Simulation summary

crystal; space group; case; functional; result
HgGa4As4S; R3m; (11-20) surface, 8.0 Å film; DFT (r2SCAN); specific surface energy 0.58 J/m²
MgZnSn2P4O16; C2/m; -; DFT (r2SCAN); atomic volume 11.4 Å³/atom